Computed values

Sr<sub>2</sub>CaIn<sub>4</sub>O<sub>9</sub> (R32) by PBEsol (remark: doubtful) -> harmonic mean of the directional hole effective masses 1.536 m₀
Ba<sub>8</sub>As<sub>4</sub>SeS (F-43m) by PBEsol -> harmonic mean of the directional hole effective masses 1.414 m₀, alloy formation enthalpy from the Fd-3m parent compounds Ba<sub>4</sub>As<sub>2</sub>S and Ba<sub>4</sub>As<sub>2</sub>Se 0.792 meV/atom
CuIrS2 (C2/m) by HLE16 -> harmonic mean of the directional hole effective masses 1.161 m₀
CaZnAs (C2/m) by LDA -> harmonic mean of the directional hole effective masses 0.809 m₀
Ge6SnSe8 (R-3), sheet, 2 layers by rVV10 -> harmonic mean of the directional hole effective masses 5.977 m₀
Al<sub>4</sub>AsSb<sub>3</sub> (I-42m) by OFR2 -> harmonic mean of the directional hole effective masses 0.211 m₀
MoWVReTe<sub>8</sub> (Cm) by rev-vdW-DF2 -> harmonic mean of the directional hole effective masses 1.923 m₀, alloy formation enthalpy from the Imm2 parent compounds Mo<sub>2</sub>VReTe<sub>8</sub> and W<sub>2</sub>VReTe<sub>8</sub> -0.674 meV/atom
SrAg<sub>2</sub>GeS<sub>4</sub> (Pmn2<sub>1</sub>) by TM -> harmonic mean of the directional hole effective masses 1.022 m₀
Pb<sub>5</sub>SSe<sub>2</sub>Te<sub>2</sub> (C2/m) by revTPSS -> harmonic mean of the directional hole effective masses 0.157 m₀
Ir<sub>4</sub>SbAs<sub>3</sub>Te<sub>4</sub> (P1) by PBEsol (remark: doubtful) -> harmonic mean of the directional hole effective masses 0.312 m₀
Al<sub>2</sub>Ga<sub>2</sub>N<sub>3</sub>P (Pm) by mBJ -> harmonic mean of the directional hole effective masses 0.487 m₀
NaAlI<sub>4</sub> (I-4) by r2SCAN -> harmonic mean of the directional hole effective masses 2.132 m₀